First-principles data

Compound	Space group	Case	Functional	ρ(300 K) [uOhm cm]	measured
WMoC	P3m1, No. 156	-	DFT-PBEsol	11.9	-
titanium	P6/mmm, No. 191	[11$\bar{2}$0]–[0001] shear strain: +0.75%	DFT-PBEsol	51.1	unstrained Ti (P63/mmc): resistivity = 42 μΩ cm (bulk)
Na	P63/mmc	-	DFT-PBEsol	3.5	Na (Im-3m): resistivity = 4.76 μΩ cm (printed as conductivity)
Mo$_3$Ag	Pm$\bar{3}$n, No. 223	-	DFT-PBEsol	31.6	-